According to LAK on r²SCAN geometries, an O atom (bonded to 2 In and 1 Ga; 3.77 Å from the defect) at interstitial H (charge -1; as H on metal; nearest metals Zn at 1.8 Å, In at 2.0 Å, Zn at 2.1 Å, Ga at 3.1 Å and Ga at 3.4 Å) in a-InGaZnO4 (cooling rate 3 K/ps) (remark: such values missed their lab check; a learned potential made the glass; usually not the lowest form at this charge; includes a lasting rearrangement of the glass) has a quadrupole coupling C_Q of ¹⁷O of 5.04 MHz.